Sc on Ta's site at the ⟨100⟩ edge dislocation in Ta in Im-3m (Burgers vector ⟨100⟩, line along ⟨011⟩, glide plane (011), one defect per 9.3 Å of line) was studied in PBEsol, where its distance from Sc to its nearest atom (in the bulk) equals 2.90 Å and its Löwdin charge of Sc (in the bulk) equals 0.31 e. Within r²SCAN, substitutional Sc on the Ti site at the maximum of the generalized stacking fault energy (GSFE) curve for 1/3[1̄21̄0] slip on the (101̄0) plane in titanium (Ti) in P6₃/mmc (remark: this method probably overstates the magnetism) is found to have a distance from Sc to its nearest atom (on the site nearest the fault plane) of 2.757 Å and a distance from Sc to its nearest atom (far from the fault) of 2.925 Å.